With PBEsol, we obtain for Sc₂InGaAl₄O₁₂ in P1 a formation enthalpy of -2.9 eV/atom.
Calculations on pyrochlore Bi₂Sn₂O₇ with LAK (remark: doubtful: it includes the strain energy of another functional's geometry) yield a formation enthalpy of -1.8 eV/atom.
With PET-MAD-S 1.6 (machine-learned potential), we obtain for SnBiSbTe₄ in R3m (remark: doubtful: it includes the strain energy of another functional's geometry) a formation enthalpy of -0.2 eV/atom.
Calculations on an atomically thin sheet of SnSSe in P3m1 (number of layers: 1) with LDA+SOC (remark: doubtful: it includes the strain energy of another functional's geometry) yield a formation enthalpy of -0.4 eV/atom.
With optB88-vdW, we obtain for an atomically thin sheet of TiPBr in Pmmn (number of layers: 1) (remark: doubtful: it includes the strain energy of another functional's geometry) a formation enthalpy of -1.1 eV/atom.
Calculations on ScIn₂AlGa₂N₆ in Cm with PW91 (remark: doubtful: it includes the strain energy of another functional's geometry) yield a formation enthalpy of -0.8 eV/atom.
Calculations on Pd2PtNi3Ge2Si in Pm with PBEsol yield a formation enthalpy of -0.5 eV/atom.
Calculations on Zr₂TiGeO₈ in Pmmm with MACE-MPA-0 (machine-learned potential) yield a formation enthalpy of -2.9 eV/atom.
Calculations on α′-Ag3In in Pm-3m with SevenNet-0 (machine-learned potential) yield a formation enthalpy of 0.0 eV/atom.
With MACE-MPA-0 (machine-learned potential), we obtain for PbSbO₂Br in I4mm a formation enthalpy of -1.3 eV/atom.
Calculations on GaAlNAs in R3m with PET-OMAD-S (machine-learned potential) yield a formation enthalpy of -0.4 eV/atom.
With PBEsol, we obtain for KHS in P21/m a formation enthalpy of -0.8 eV/atom. In the lab, KHS (R-3m) shows a formation enthalpy of -63.2 kcal/mol (298 K).
Calculations on Mg₃H₂Cl₄ in I4/mmm with PBE (remark: doubtful: it includes the strain energy of another functional's geometry) yield a formation enthalpy of -1.2 eV/atom.
Calculations on an atomically thin sheet of romarchite (SnO) (number of layers: 1) with LDA (remark: doubtful: it includes the strain energy of another functional's geometry) yield a formation enthalpy of -1.3 eV/atom.
With PET-OMat-S (machine-learned potential), we obtain for SnPbGeSi₃N₈ in Pm a formation enthalpy of -0.2 eV/atom.
With SevenNet-l3i5 (machine-learned potential), we obtain for Fe₂SSe in P4mm (remark: doubtful: it includes the strain energy of another functional's geometry) a formation enthalpy of -0.4 eV/atom.
With r2SCAN, we obtain for NbWSe3Te in P3m1 (remark: doubtful: it includes the strain energy of another functional's geometry) a formation enthalpy of -0.6 eV/atom.
Calculations on WMo in P2/m with revTPSS (remark: doubtful: it includes the strain energy of another functional's geometry) yield a formation enthalpy of 0.0 eV/atom.
Calculations on FePdSnPb3 in C2 with PBEsol yield a formation enthalpy of 0.0 eV/atom.
With PBEsol, we obtain for CuVSSe in Pmm2 a formation enthalpy of -0.4 eV/atom.
Calculations on Zn₃S₂Se in Imm2 with MACE-MPA-0 (machine-learned potential) yield a formation enthalpy of -0.8 eV/atom.
Calculations on tetragonal FeTe in P4/nmm with SevenNet-0 (machine-learned potential) (remark: doubtful: it includes the strain energy of another functional's geometry) yield a formation enthalpy of -0.1 eV/atom.
With PET-MAD-S 1.6 (machine-learned potential), we obtain for Th₃Rh₃Al₂Ga in Amm2 a formation enthalpy of -1.0 eV/atom.
With PET-OMAD-S (machine-learned potential), we obtain for potarite (PdHg) a formation enthalpy of -0.3 eV/atom. Measurements on PdHg (P4/mmm) find a formation enthalpy of -11.3 kcal/mol.
Calculations on Al₇GaTe₄Se₄ in R3m with PBE+D4 (remark: doubtful: it includes the strain energy of another functional's geometry) yield a formation enthalpy of -0.4 eV/atom.
Calculations on an atomically thin sheet of ZrSnS₂TeSe with PET-OMat-S (machine-learned potential) yield a formation enthalpy of -0.8 eV/atom.
With LDA, we obtain for CdAlGaTe₄ in I4̄ a formation enthalpy of -0.4 eV/atom.
With MACE-MPA-0 (machine-learned potential), we obtain for ScAlIn2O6 in R3 a formation enthalpy of -2.5 eV/atom.
With r2SCAN, we obtain for Sc3Al2N5 in Immm (remark: doubtful: it includes the strain energy of another functional's geometry) a formation enthalpy of -1.8 eV/atom.
Calculations on Si₃Ge₃N₈ in Cc with rev-vdW-DF2 (remark: doubtful: it includes the strain energy of another functional's geometry) yield a formation enthalpy of -0.7 eV/atom.
With PBEsol, we obtain for LaCo3Ni2 in Cmmm a formation enthalpy of -0.1 eV/atom.
With r2SCAN, we obtain for K₂Na₂H₄Se₃S in Cm a formation enthalpy of -0.8 eV/atom.